HfTi2Se4 in Pnnm by r²SCAN+rVV10 → modulus of rigidity 58 GPa, modulus of elasticity in tension 144 GPa
MnIrGa in I-4m2 by r²SCAN → modulus of rigidity 39 GPa, modulus of elasticity in tension 106 GPa
Ti<sub>5</sub>Co<sub>2</sub>NiC<sub>5</sub> in Pmma by PBEsol → modulus of rigidity 143 GPa, modulus of elasticity in tension 357 GPa
Co2NiGa4 in I4/mmm by r²SCAN → modulus of rigidity 71 GPa, modulus of elasticity in tension 184 GPa
LuYRh<sub>8</sub>B<sub>8</sub> in P-4m2 by r²SCAN → modulus of rigidity 101 GPa, modulus of elasticity in tension 266 GPa
Sc3Zr3Si2P4S24Cl in P1 by r²SCAN+rVV10 → modulus of rigidity 10 GPa, modulus of elasticity in tension 26 GPa
Fe6In7GaO21 in P63/m by r²SCAN+U → modulus of rigidity 76 GPa, modulus of elasticity in tension 201 GPa
dolomite-type MgSn(BO<sub>3</sub>)<sub>2</sub> by r²SCAN → modulus of rigidity 91 GPa, modulus of elasticity in tension 228 GPa
CdFeInTiO<sub>6</sub> in Pmn2<sub>1</sub> by r²SCAN+U → modulus of rigidity 57 GPa, modulus of elasticity in tension 153 GPa
K<sub>4</sub>Ti<sub>2</sub>ZnAs<sub>4</sub> in P-42m by r²SCAN → modulus of rigidity 17 GPa, modulus of elasticity in tension 42 GPa
MnFeAs in P-62m by r²SCAN → modulus of rigidity 48 GPa, modulus of elasticity in tension 121 GPa
Ca<sub>4</sub>Nd<sub>4</sub>Cu<sub>3</sub>Al<sub>2</sub>O<sub>16</sub> in I4/mmm by r²SCAN → modulus of rigidity 78 GPa, modulus of elasticity in tension 198 GPa
W4Cr in R-3m by r²SCAN → modulus of rigidity 147 GPa, modulus of elasticity in tension 381 GPa
Mn<sub>4</sub>SiSe<sub>2</sub> in I4/mmm by r²SCAN → modulus of rigidity 17 GPa, modulus of elasticity in tension 40 GPa
BeB2C2 in Pmc21 by r²SCAN → modulus of rigidity 141 GPa, modulus of elasticity in tension 338 GPa
ZrGe in Cmcm by r²SCAN → modulus of rigidity 72 GPa, modulus of elasticity in tension 182 GPa
CsMgMnSb<sub>2</sub> in P4<sub>2</sub>/mmc by r²SCAN → modulus of rigidity 13 GPa, modulus of elasticity in tension 32 GPa
Mo4Fe4Li3NaO20 in No. 8 by r²SCAN+U → modulus of rigidity 26 GPa, modulus of elasticity in tension 69 GPa
Pt<sub>2</sub>Sn in I4/mmm by r²SCAN+rVV10 → modulus of rigidity 41.9 GPa, modulus of elasticity in tension 117 GPa
Li<sub>5</sub>BO<sub>4</sub> in Pbca by r²SCAN → modulus of rigidity 63 GPa, modulus of elasticity in tension 153 GPa
Hf<sub>3</sub>FeCo<sub>2</sub>N in F-43m by r²SCAN → modulus of rigidity 105 GPa, modulus of elasticity in tension 262 GPa
HgGaTe<sub>2</sub>I in Cm by r²SCAN+rVV10 → modulus of rigidity 11 GPa, modulus of elasticity in tension 29 GPa
CuZnVO4 in R3 by r²SCAN+U+rVV10 → modulus of rigidity 17 GPa, modulus of elasticity in tension 48 GPa
Zr<sub>2</sub>Ti<sub>6</sub>CrMn<sub>6</sub>Fe<sub>9</sub> in R-3m by r²SCAN → modulus of rigidity 84 GPa, modulus of elasticity in tension 203 GPa
Sc6AgGaC2 in Fm-3m by PBEsol → modulus of rigidity 57 GPa, modulus of elasticity in tension 145 GPa
Cu<sub>2</sub>Co<sub>2</sub>O<sub>3</sub> in Amm2 by r²SCAN+U → modulus of rigidity 26 GPa, modulus of elasticity in tension 74 GPa
LaRhAl<sub>4</sub>Si<sub>2</sub> in I4mm by r²SCAN → modulus of rigidity 57 GPa, modulus of elasticity in tension 143 GPa
Ba<sub>5</sub>B<sub>29</sub>O<sub>4</sub> in C2 by r²SCAN → modulus of rigidity 131 GPa, modulus of elasticity in tension 303 GPa
NdMn2SnSi in I4mm by r²SCAN → modulus of rigidity 48 GPa, modulus of elasticity in tension 118 GPa
Mn<sub>5</sub>Pd<sub>2</sub>Au in P4/mmm by r²SCAN → modulus of rigidity 55 GPa, modulus of elasticity in tension 143 GPa
NaTi<sub>3</sub>N<sub>4</sub> in R-3m by r²SCAN → modulus of rigidity 127 GPa, modulus of elasticity in tension 310 GPa
Mg<sub>11</sub>Ti<sub>4</sub>O<sub>16</sub> in C2 by r²SCAN+U → modulus of rigidity 118 GPa, modulus of elasticity in tension 286 GPa